First-principles data

rev-vdW-DF2 predicts that SiH3Cl adsorbed on Si-terminated MnP-type RhSi(011) (axes b < a < c) precovered with 20.2 Rh per nm² (1.58 nm² cell) (remark: an adsorbed state may be short-lived; it may split as it lands) has a shortest Cl-Rh distance (adsorbate Cl, surface Rh) of 2.42 Å, a max. Si-H bond length (adsorbate) of 1.49 Å and an adsorbate Si–Cl bond length of 2.13 Å.